## Nb-doped WS2 (10^19.5 cm⁻³) grown at 700 °C with an anion share of 0.7
VASP (PBEsol) results
remark: an upper limit
decimal logarithm of the compensation charge density in cm⁻³: 12

## Li-doped Cu2O (10^17 cm⁻³) grown at 950 °C with an anion share of 0
VASP (PBEsol with hybrid band edges) results
decimal logarithm of the compensation charge density in cm⁻³: 19.06
supersaturation (μ − μ_sat): -1.04 eV